First-principles data

Task: estimate the MACE-MPA-0 (machine-learned potential) result for Na2LiSc6Nb3N12 (#42).
Answer: polycrystalline shear modulus in the Voigt-Reuss-Hill approximation 109.2 GPa, Hill-averaged Young's modulus 267.2 GPa, highest Gamma-point phonon wavenumber of the calculated cell 747.3 1/cm, excess enthalpy over a mechanical mixture of Fmm2 LiSc2NbN4 and Fmm2 NaSc2NbN4 -1.894 meV atom⁻¹, isotropic Poisson ratio (VRH) 0.223 and polycrystalline longitudinal sound velocity 8.135 km s⁻¹

Q: What does PET-OMat-S (machine-learned potential) give for Nb2Fe (#140)?
A: The polycrystalline shear modulus in the Voigt-Reuss-Hill approximation is 38.79 GPa, the Hill-averaged Young's modulus is 108.5 GPa, the elastic tensor component C11 is 235.9 GPa, the elastic tensor component C12 is 188.6 GPa, the elastic tensor component C13 is 145.9 GPa and the elastic tensor component C33 is 198.4 GPa.

Task: estimate the MACE-MPA-0 (machine-learned potential) result for Fe2Ir3RhPt3 (#8) (remark: not the ground state).
Answer: polycrystalline shear modulus in the Voigt-Reuss-Hill approximation 128.6 GPa, Hill-averaged Young's modulus 334.1 GPa, highest Gamma-point phonon wavenumber of the calculated cell 201.6 1/cm, excess enthalpy over a mechanical mixture of C2/m Fe2Ir4Pt3 and C2/m Fe2Rh4Pt3 -5.988 meV atom⁻¹, isotropic Poisson ratio (VRH) 0.299 and polycrystalline longitudinal sound velocity 5.039 km s⁻¹

Task: estimate the DFT (PBEsol) result for Cs2LiCrBr6 (P-3m1).
Answer: polycrystalline shear modulus in the Voigt-Reuss-Hill approximation 6.35 GPa, Hill-averaged Young's modulus 16.31 GPa, elastic tensor component C11 27.27 GPa, elastic tensor component C12 8.59 GPa, elastic tensor component C13 2.78 GPa and elastic tensor component C33 30.61 GPa

Task: estimate the MACE-MPA-0 (machine-learned potential) result for ordered Hf0.5Ti0.5NbO4 (#35).
Answer: polycrystalline shear modulus in the Voigt-Reuss-Hill approximation 73.76 GPa, Hill-averaged Young's modulus 196.6 GPa, isotropic Poisson ratio (VRH) 0.333, polycrystalline longitudinal sound velocity 6.887 km s⁻¹, transverse acoustic velocity v_T in polycrystalline form 3.449 km s⁻¹ and Debye temperature Θ_D from the average sound velocity 502.4 K

Task: estimate the PET-OMat-S (machine-learned potential) result for Sc6PtCu5 (#65).
Answer: polycrystalline shear modulus in the Voigt-Reuss-Hill approximation 37.03 GPa, Hill-averaged Young's modulus 97.95 GPa, isotropic Poisson ratio (VRH) 0.323, polycrystalline longitudinal sound velocity 4.756 km s⁻¹, transverse acoustic velocity v_T in polycrystalline form 2.434 km s⁻¹ and Debye temperature Θ_D from the average sound velocity 313.7 K

Task: estimate the SevenNet-0 (machine-learned potential) result for Ba2MnCrP4O14 (#1).
Answer: polycrystalline shear modulus in the Voigt-Reuss-Hill approximation 20.23 GPa, Hill-averaged Young's modulus 53.00 GPa, highest Gamma-point phonon wavenumber of the calculated cell 1153 1/cm, excess enthalpy over a mechanical mixture of P-1 BaCrP2O7 and P-1 BaMnP2O7 0.079 meV atom⁻¹, isotropic Poisson ratio (VRH) 0.310 and polycrystalline longitudinal sound velocity 4.306 km s⁻¹

Task: estimate the PET-MAD-S 1.6 (machine-learned potential) result for Y2Pt2In (#127).
Answer: polycrystalline shear modulus in the Voigt-Reuss-Hill approximation 33.89 GPa, Hill-averaged Young's modulus 90.47 GPa, elastic tensor component C11 125.1 GPa, elastic tensor component C12 81.85 GPa, elastic tensor component C13 73.17 GPa and elastic tensor component C33 116.0 GPa

Q: What does EAM (force field) give for PdAu4 (#87)?
A: The polycrystalline shear modulus in the Voigt-Reuss-Hill approximation is 31.71 GPa, the Hill-averaged Young's modulus is 89.61 GPa, the elastic tensor component C11 is 205.5 GPa, the elastic tensor component C12 is 148.4 GPa, the elastic tensor component C13 is 160.4 GPa and the elastic tensor component C33 is 195.5 GPa.

Task: estimate the hybrid DFT (HSE06) result for Rb2PdBr2ClI (#38).
Answer: polycrystalline shear modulus in the Voigt-Reuss-Hill approximation 5.60 GPa, Hill-averaged Young's modulus 14.06 GPa, excess enthalpy over a mechanical mixture of Amm2 Rb2PdCl3I and Amm2 Rb2PdBr3I 1.354 meV atom⁻¹, isotropic Poisson ratio (VRH) 0.256, polycrystalline longitudinal sound velocity 2.177 km s⁻¹ and transverse acoustic velocity v_T in polycrystalline form 1.247 km s⁻¹

Task: estimate the PET-OMat-S (machine-learned potential) result for BaSr2Fe2O6 (I4/mmm) (remark: not the ground state).
Answer: polycrystalline shear modulus in the Voigt-Reuss-Hill approximation 49.38 GPa, Hill-averaged Young's modulus 127.4 GPa, elastic tensor component C11 146.3 GPa, elastic tensor component C12 98.68 GPa, elastic tensor component C13 59.00 GPa and elastic tensor component C33 185.4 GPa

Q: What does SevenNet-l3i5 (machine-learned potential) give for CaIn2Ir4Sn4 (I-42m)?
A: The polycrystalline shear modulus in the Voigt-Reuss-Hill approximation is 29.89 GPa, the Hill-averaged Young's modulus is 81.64 GPa, the elastic tensor component C11 is 146.0 GPa, the elastic tensor component C12 is 58.49 GPa, the elastic tensor component C13 is 85.32 GPa and the elastic tensor component C33 is 177.1 GPa.

Task: estimate the DFT (PBEsol) result for Sr2AlGeAs (#11).
Answer: polycrystalline shear modulus in the Voigt-Reuss-Hill approximation 18.45 GPa, Hill-averaged Young's modulus 46.43 GPa, isotropic Poisson ratio (VRH) 0.258, polycrystalline longitudinal sound velocity 3.733 km s⁻¹, transverse acoustic velocity v_T in polycrystalline form 2.131 km s⁻¹ and Debye temperature Θ_D from the average sound velocity 230.6 K

Q: What does PET-OMAD-S (machine-learned potential) give for NbRu5Si4 (#123)?
A: The polycrystalline shear modulus in the Voigt-Reuss-Hill approximation is 93.81 GPa, the Hill-averaged Young's modulus is 249.3 GPa, the elastic tensor component C11 is 407.2 GPa, the elastic tensor component C12 is 134.8 GPa, the elastic tensor component C13 is 188.1 GPa and the elastic tensor component C33 is 351.5 GPa.

Task: estimate the SevenNet-l3i5 (machine-learned potential) result for Co2Ag2Cu (#160).
Answer: polycrystalline shear modulus in the Voigt-Reuss-Hill approximation 48.06 GPa, Hill-averaged Young's modulus 130.0 GPa, elastic tensor component C11 241.2 GPa, elastic tensor component C12 123.0 GPa, elastic tensor component C13 85.59 GPa and elastic tensor component C33 251.0 GPa

Q: What does DFT (PBEsol) give for ordered In0.25Ga0.75As0.5Sb0.5 (#8)?
A: The polycrystalline shear modulus in the Voigt-Reuss-Hill approximation is 29.53 GPa, the Hill-averaged Young's modulus is 75.13 GPa, the highest Gamma-point phonon wavenumber of the calculated cell is 233.9 1/cm, the isotropic Poisson ratio (VRH) is 0.272, the H_V (empirical estimate) is 4.459 GPa and the polycrystalline longitudinal sound velocity is 4.131 km s⁻¹.

Task: estimate the optB88-vdW result for RbTlIn2I4 (#10).
Answer: polycrystalline shear modulus in the Voigt-Reuss-Hill approximation 5.85 GPa, Hill-averaged Young's modulus 15.57 GPa, isotropic Poisson ratio (VRH) 0.331, polycrystalline longitudinal sound velocity 2.210 km s⁻¹, transverse acoustic velocity v_T in polycrystalline form 1.112 km s⁻¹ and Debye temperature Θ_D from the average sound velocity 104.3 K

Task: estimate the DFT (PBEsol) result for Ti2CoIrAs2 (#115).
Answer: polycrystalline shear modulus in the Voigt-Reuss-Hill approximation 79.56 GPa, Hill-averaged Young's modulus 208.3 GPa, excess enthalpy over a mechanical mixture of F-43m TiIrAs and F-43m TiCoAs 24.20 meV atom⁻¹, isotropic Poisson ratio (VRH) 0.309, polycrystalline longitudinal sound velocity 5.707 km s⁻¹ and transverse acoustic velocity v_T in polycrystalline form 3.001 km s⁻¹

Q: What does MACE-MPA-0+D3(BJ) (machine-learned potential) give for Li2SnS3 (Cmc21)?
A: The polycrystalline shear modulus in the Voigt-Reuss-Hill approximation is 15.46 GPa, the Hill-averaged Young's modulus is 40.69 GPa, the highest Gamma-point phonon wavenumber of the calculated cell is 408.4 1/cm, the isotropic Poisson ratio (VRH) is 0.316, the polycrystalline longitudinal sound velocity is 4.395 km s⁻¹ and the transverse acoustic velocity v_T in polycrystalline form is 2.279 km s⁻¹.

Q: What does MACE-MPA-0 (machine-learned potential) give for Sr2CdO3 (#71)?
A: The polycrystalline shear modulus in the Voigt-Reuss-Hill approximation is 47.60 GPa, the Hill-averaged Young's modulus is 121.8 GPa, the isotropic Poisson ratio (VRH) is 0.279, the polycrystalline longitudinal sound velocity is 5.186 km s⁻¹, the transverse acoustic velocity v_T in polycrystalline form is 2.872 km s⁻¹ and the Debye temperature Θ_D from the average sound velocity is 377.3 K.

Q: What does DFT (PBEsol) give for Ca2SF2 (I4/mmm) (remark: doubtful: it relaxed to a cell whose proportions differ from the given one's by over 8%)?
A: The polycrystalline shear modulus in the Voigt-Reuss-Hill approximation is 22.49 GPa, the Hill-averaged Young's modulus is 60.84 GPa, the elastic tensor component C11 is 150.6 GPa, the elastic tensor component C12 is 26.07 GPa, the elastic tensor component C13 is 31.53 GPa and the elastic tensor component C33 is 139.5 GPa.

Q: What does PET-OMat-S (machine-learned potential) give for MnFe2Ni (#99)?
A: The polycrystalline shear modulus in the Voigt-Reuss-Hill approximation is 91.67 GPa, the Hill-averaged Young's modulus is 204.5 GPa, the elastic tensor component C11 is 267.4 GPa, the elastic tensor component C12 is -38.28 GPa, the elastic tensor component C13 is 52.76 GPa and the elastic tensor component C33 is 134.7 GPa.

Task: estimate the PET-OMAD-S (machine-learned potential) result for ordered HfTa1.5Nb0.5WSi2 (#6).
Answer: polycrystalline shear modulus in the Voigt-Reuss-Hill approximation 87.97 GPa, Hill-averaged Young's modulus 227.8 GPa, highest Gamma-point phonon wavenumber of the calculated cell 396.5 1/cm, excess enthalpy over a mechanical mixture of Fmm2 HfTa2WSi2 and Fmm2 HfNb2WSi2 -0.022 meV atom⁻¹, isotropic Poisson ratio (VRH) 0.295 and polycrystalline longitudinal sound velocity 4.863 km s⁻¹

Task: estimate the MACE-MPA-0 (machine-learned potential) result for Ba5TaNb3O15 (#156).
Answer: polycrystalline shear modulus in the Voigt-Reuss-Hill approximation 52.09 GPa, Hill-averaged Young's modulus 134.8 GPa, highest Gamma-point phonon wavenumber of the calculated cell 809.4 1/cm, excess enthalpy over a mechanical mixture of P-3m1 Ba5Ta4O15 and P-3m1 Ba5Nb4O15 -3.363 meV atom⁻¹, isotropic Poisson ratio (VRH) 0.294 and polycrystalline longitudinal sound velocity 5.287 km s⁻¹